Computed values

Cd2Zn2S3Te (space group P3m1), (11-20) surface, 4.0 Å film; PBEsol+D3; ionization potential: 6.03 eV
L12 scandium trialuminide, Ti incorporated on the Sc sublattice, with 12.5% titanium; r2SCAN; density of states within about 0.4 eV of the Fermi level: 0.304 states/eV per atom
Al4 Cd2 S5 Se3 (space group Cm, monoclinic); PET-MAD-S 1.6 (machine-learned potential); volume: 20.7 Å³ per atom
MoAl5 (space group R-3c), neutral Al vacancy (next to 9 Al and 3 Mo), 48-atom cell, Al-rich; r2SCAN+rVV10; formation energy: 1.42 eV
Au1 S1 Sc1 Se1 (space group P3m1, trigonal), sheet, 2-layer; rSCAN (remark: doubtful); work function: 5.32 eV
(010)-oriented Al1 In1 N3 Sc1 surface (space group Imm2, orthorhombic), 8.9-Å-thick slab; WC; ionization potential: 4.43 eV
WMoSe4 (space group Pmma), sheet, 1 layer; r2SCAN; hole mass (harmonic mean over directions): 0.531 m_e
ordered Ge0.5Si2.5N4 (space group Pm, monoclinic), O incorporated on the N sublattice (site 7 of 8), 1/16 substitution; r2SCAN; lattice constant a: 7.679 Å; lattice constant b: 2.948 Å; lattice constant c: 7.715 Å; mean distance from the doped site to its 3 nearest neighbours: 1.831 Å; change in volume per atom: 1.165 %
Ni3Pb2S2 (space group R-3m), Cd substituting for Pb (8-fold site), 1 in 8; r2SCAN; substitution energy: 0.00 eV
Mg3SbAs (space group Pmm2); PBE0; calculated band gap: 1.71 eV
Fe1 H4 Mn1 O4 (space group P2/m, monoclinic), Ga incorporated on the Mn sublattice, 1/4 substitution; rVV10 (remark: not the ground state); substitution energy: 0.33 eV
(100)-oriented N4 Na1 Sc1 Zn4 surface (space group P2/m, monoclinic), 5.8-Å-thick slab; PBE0; calculated smallest direct gap: 2.549 eV
anti-PbCl2-type dicesium selenide; CHGNet 0.3.0 (machine-learned potential); volume: 47.2 Å³ per atom
NbSSe, Ta substituting for Nb in a sheet, under +1% of biaxial strain in its plane, 14.3% Ta; PBE (remark: doubtful); work function: 5.65 eV
(010)-oriented orthorhombic TiNiSi surface (space group Pnma, orthorhombic), 3.7-Å-thick slab; SevenNet-0 (machine-learned potential); surface energy: 1.85 J/m²
ordered Hf0.125Zr0.875N (space group C2/m, monoclinic); PBE; density of states within about 0.4 eV of the Fermi level: 0.318 states/eV per atom
Ga1 In1 S1 Se1 (space group R3m, rhombohedral), sheet, 1L nanosheet; LDA (remark: doubtful); ionization potential: 6.06 eV
ordered Hf0.5Zr0.5S3 (space group Pm, monoclinic), sheet, 1L nanosheet; PBE (remark: doubtful); ionization potential: 6.08 eV
Hf1 Si1 Ta1 (space group Amm2, orthorhombic), Y incorporated on the Hf sublattice (next to 6 Si and 4 Ta), with 25% yttrium; PBE; lattice constant a: 4.515 Å; lattice constant b: 3.536 Å; lattice constant c: 13.58 Å; mean distance from the doped site to its 10 nearest neighbours: 2.955 Å; change in volume per atom: 2.766 %
hexagonal rhenium diboride, Al incorporated on the B sublattice, 1/16 substitution; rSCAN (remark: doubtful: it includes the strain energy of another functional's geometry); substitution energy: 3.23 eV
TiTaSi2 (space group Immm), (100) surface, 7.1 Å film; PW91 (remark: doubtful); density of states within about 0.2 eV of the Fermi level: 0.693 states/eV per atom
zinc silicon nitride (ZnSiN2) (space group R3m, rhombohedral), C incorporated on the N sublattice (next to 1 Si), 1/14 substitution; PBE; substitution energy: 3.19 eV
Ba2 Mn1 O3 (space group C2/c, monoclinic), Ga incorporated on the Mn sublattice, 1/4 substitution; BLYP (remark: not the ground state); calculated widest gap near the Fermi level: 0.354 eV; calculated gap between filled and empty levels: 0.254 eV
Al2 Br8 In1 Tl1 (space group P-1, triclinic); PET-OMat-S (machine-learned potential) (remark: doubtful: it includes the strain energy of another functional's geometry); formation energy: -1.07 eV per atom
Li1 Na1 Nb1 O6 Ta1 (space group R3, rhombohedral); PBE; hole mass (harmonic mean over directions): 2.977 m_e; energy of mixing from Li2TaNbO6 and Na2TaNbO6 in the R3 structure: 16.59 meV/atom
As1 Ga4 P1 Sb2 (space group P-42m, tetragonal); LDA; volume: 24.2 Å³ per atom
VCo4Ni3Si4 (space group Pm); PBE; density of states within about 0.4 eV of the Fermi level: 0.816 states/eV per atom
(11-20)-oriented Sb2 Si1 Zn1 surface (space group R3m, rhombohedral), 8.6-Å-thick slab; PBE; electron affinity: 4.51 eV
3R-tantalum disulphide, sheet, 1L nanosheet; PBE+D3(BJ); cleavage energy: 0.54 J/m²
Si2 Ti1 W1 (space group P-6m2, hexagonal); PET-OMAD-S (machine-learned potential) (remark: without LO-TO splitting); highest zone-center phonon frequency: 431 cm⁻¹
dimagnesium silicide (Mg2Si) (space group Fm-3m, cubic), (110)-oriented surface, 11.2-Å-thick slab; WC; calculated band gap: 0.20 eV [experiment: bulk Mg2Si (antifluorite, Fm-3m): band gap = 0.77 eV (0 K)]
Ba1 Ca1 Hf1 O6 Zr1 (space group F-43m, cubic); r2SCAN (remark: doubtful: it includes the strain energy of another functional's geometry); energy of mixing from Ba2ZrHfO6 and Ca2ZrHfO6 in the Fm-3m structure: 8.180 meV/atom